Calculated properties

Ba₄Li₃AgAs₄ (space group Imm2, no. 44) was studied in HISS+SOC, where its calculated lowest direct band-gap energy E_dir equals 1.598 eV.
V₄NiZn (space group P4/mmm, no. 123) was studied in GGA-PBEsol, where its V/N equals 12.5 A^3/atom.
Cs₂RbKClF₃ (space group Pm, no. 6) was studied in HSE06+BSE, where its binding energy of the first direct exciton equals 1.232 eV, its lowest dipole-allowed exciton energy equals 5.355 eV and its refractive index at 589 nm including excitonic effects equals 1.637.
Within rVV10, MgLa₂GeO₆ (space group C2/m, no. 12) (remark: doubtful: it includes the strain energy of another functional's geometry) is found to have a formation energy from the elements of -3.04 eV/atom.
BaB₂PbO₆ (space group R3̄, no. 148) ((101̄0) plane strained biaxially by +3%) was studied in SCAN, where its calculated lowest direct band-gap energy E_dir equals 2.707 eV.
Within r²SCAN, PdCu₃ (space group I4/mmm, no. 139) (remark: without LO-TO splitting) is found to have a maximum zone-center phonon frequency (no LO-TO splitting) of 244 cm^-1.
Within SCAN+rVV10, SrPb₅Te₆ (space group C2/m, no. 12) (remark: doubtful: it includes the strain energy of another functional's geometry) is found to have a formation energy from the elements of -0.62 eV/atom.
ordered BaSe₀.₂₅Te₀.₇₅ (space group Cmmm, no. 65) was studied in r²SCAN, where its maximum distance from Te to its first-shell neighbors equals 3.553 Å.
Pd₅Sn (space group C2/m, no. 12) was studied in PET-MAD-S 1.6 (machine-learned potential), where its lowest optical phonon frequency at Γ (imaginary shown as negative) equals 66.54 cm^-1.
Mg₃Au₂In (space group P4/mmm, no. 123) was studied in MACE-MPA-0 (machine-learned potential), where its V/N equals 19.7 A^3/atom.
Within GGA-PBEsol, ZrOSe (space group P4/nmm) is found to have a lowest optical phonon frequency at Γ (imaginary shown as negative) of 148.0 cm^-1, a directionally averaged lattice thermal conductivity κL at 300 K of 14.99 W m⁻¹ K⁻¹, a κph(300 K) perpendicular to the c axis of 16.41 W m⁻¹ K⁻¹, a κL,c(300 K) of 12.16 W m⁻¹ K⁻¹ and a directionally averaged lattice thermal conductivity at 300 K without isotope scattering of 16.23 W m⁻¹ K⁻¹.
ZrTaW8 (space group P-1) was studied in GGA-PBEsol, where its V/N equals 16.2 A^3/atom.
Within r²SCAN, Y₅Si (space group C2/m, no. 12) is found to have a near-Fermi-level density of states (DOS, window half-width ≈ 0.2 eV) of 1.349 states/eV per atom.
Within GGA-PBEsol, ordered AgGa₀.₅Al₀.₅S₂ (space group I4̄, no. 82) is found to have a V/N of 20.8 A^3/atom.
Within PET-OMat-S+D3(BJ) (machine-learned potential), TiSn₃SSe₇ (space group P3m1, no. 156) (remark: without LO-TO splitting) is found to have a maximum zone-center phonon frequency (no LO-TO splitting) of 314 cm^-1.
Ga₂AlPAs₂ (space group Cm, no. 8) was studied in GW (G₀W₀@r2SCAN), where its calculated lowest direct band-gap energy E_dir equals 2.435 eV.
ordered Si₀.₅Ge₀.₅ (space group Fmmm, no. 69) was studied in HSE, where its calculated band gap equals 0.53 eV. In experiments on Si0.5Ge0.5 (alloy, amorphous), the optical gap is 1.43 eV (film, hydrogenated a-Si,Ge:H, about 50 at.% Ge, magnetron sputtered, Tauc plot).
YAuSe₂ (space group C2/m, no. 12) was studied in GGA-PBEsol (remark: without LO-TO splitting), where its maximum zone-center phonon frequency (no LO-TO splitting) equals 259 cm^-1.
Within HLE16, PbMg₃Zn₂Se₆ (space group Cm, no. 8) is found to have an average electron effective mass of 1.77 m₀.
Within rVV10, ScInSb2Se6 (space group R3m) (remark: doubtful: the gap is so narrow that the bands may be inverted) is found to have an orientationally averaged effective hole mass (harmonic average) of 0.453 m₀.
ordered Al₀.₅In₀.₅F₂ (space group C2/c, no. 15) was studied in r²SCAN (remark: without LO-TO splitting), where its maximum zone-center phonon frequency (no LO-TO splitting) equals 633 cm^-1.
Sr2AuAs (space group R3m) was studied in LDA (VWN) (remark: doubtful: it includes the strain energy of another functional's geometry), where its total-energy difference E − E_Fm3̄m equals 159.7 meV atom⁻¹.
Within r²SCAN, Pb₅Si₃ (space group Amm2, no. 38) is found to have a formation energy from the elements of 0.34 eV/atom.
Nb₂CoIr₃ (space group C2/m, no. 12) was studied in r²SCAN, where its magnetic moment per atom equals 0.28 μB/atom.